Simulation summary

optB86b-vdW run on orthorhombic Si6 V2 W1 (C222), (001) surface, thickness t = 6.4 Å finished: density of states within about 0.2 eV of the Fermi level = 0.984 states/eV per atom
MS0 run on monoclinic Nb2 Se1 (C2/m), (100) surface, thickness t = 13.9 Å (remark: doubtful: it includes the strain energy of another functional's geometry) finished: surface energy = 1.0 J/m²
EAM (force field) run on orthorhombic Cu1 Fe2 Pd6 (Fmmm) (remark: without LO-TO splitting) finished: top optical phonon = 227 cm⁻¹
DFT (LDA) run on hexagonal Ge1 N1 Sc2 (P63/mmc) finished: density of states within about 0.2 eV of the Fermi level = 0.299 states/eV per atom
hybrid DFT (HSE06) run on orthorhombic Cd5 Se2 Te3 (Imm2), (100) surface, thickness t = 6.7 Å finished: surface energy = 0.3 J/m²
rev-vdW-DF2 run on monoclinic Al2 As1 B2 Sb3 (Cm) finished: density of states within about 0.4 eV of the Fermi level = 0.120 states/eV per atom
DFT-PBEsol run on trigonal Ac1 Fe1 H6 Na1 (P3m1), neutral hydrogen vacancy (V_{H}) (site 1 of 2), cell size N_atoms = 27 finished: calculated widest gap near the Fermi level = 0.361 eV, calculated gap between filled and empty levels = 0.361 eV
DFT (r2SCAN) run on monoclinic Cu2SiS3, substitutional silver impurity at the silicon site (Ag_{Si}), 1 out of 6 finished: lattice constant a = 6.350 Å, lattice constant b = 11.12 Å, lattice constant c = 6.374 Å, mean distance from the doped site to its 4 nearest neighbours = 2.443 Å, change in volume per atom = 1.840 %
hybrid DFT (HSE06) run on Mg2AgGaSe4 (I-42m), (100) surface, 8.9 Å film finished: calculated band gap = 2.0 eV
hybrid DFT (HSE06) run on La2Cu3AuAs4 (P-4m2), neutral As vacancy (site 1 of 3), 40-atom cell finished: density of states within about 0.4 eV of the Fermi level = 0.155 states/eV per atom
DFT-PBEsol run on monoclinic Al3 Ga2 Mg2 (C2/m), (010) surface, thickness t = 10.1 Å (remark: doubtful) finished: density of states within about 0.2 eV of the Fermi level = 0.416 states/eV per atom
HSE06@PBE run on SnGe4Te5 (Cm) finished: calculated smallest direct gap = 0.439 eV
r2SCAN+rVV10 run on tetragonal Ag2 Ge1 Mg1 S4 (I-4), (100) surface, thickness t = 5.6 Å finished: calculated band gap = 2.2 eV
DFT (r2SCAN) run on monoclinic Cu6 Pd6 Y1 (C2/m), substitutional gold impurity at the palladium site (Au_{Pd}) (site 3 of 3), 1 out of 12 finished: density of states within about 0.4 eV of the Fermi level = 0.318 states/eV per atom
vdW-DF run on trigonal Cr1 F6 In1 Sn1 (P3) finished: volume = 18 Å³ per atom
DFT-PBEsol run on rhombohedral Hf2 Rh1 Ti3 (R-3m), substitutional cobalt impurity at the rhodium site (Co_{Rh}), 1 out of 4 finished: density of states within about 0.4 eV of the Fermi level = 1.172 states/eV per atom
BEEF-vdW run on tetragonal Ag8 Ni1 (I4/mmm) finished: density of states within about 0.2 eV of the Fermi level = 0.328 states/eV per atom
DFT (r2SCAN) run on hexagonal Co1 Ga2 Ti6 (P-62m), neutral interstitial hydrogen atom (H_{i}), cell size N_atoms = 27 finished: largest shift of a host atom = 0.054 Å
r2SCAN+D3(BJ) run on cubic Cl6 Cs2 Ru1 (Fm-3m), (110) surface, thickness t = 14.3 Å finished: net moment = 0.2 μB per atom
DFT-PBEsol run on I1 S1 Y1, substitutional selenium impurity at the sulfur site (Se_{S}) in a sheet, 1 out of 12 finished: substitution energy = 0.5 eV
DFT-PBEsol run on TaNb5Co4Cu2 (I4/mmm) finished: energy of formation = 0.0 eV per atom
hybrid DFT (HSE06) run on tetragonal Pt5 Zn4 Zr1 (P4/mmm) finished: density of states within about 0.2 eV of the Fermi level = 0.290 states/eV per atom
HSE06+D3(BJ) run on monoclinic Nb1 S10 W4 (Cm), two-dimensional crystal, 2 monolayers finished: work function = 6.0 eV
hybrid DFT (HSE06) run on rhombohedral Ag2 Al1 In1 Sc4 (R-3m), (10-10) surface, thickness t = 4.2 Å finished: work function = 3.5 eV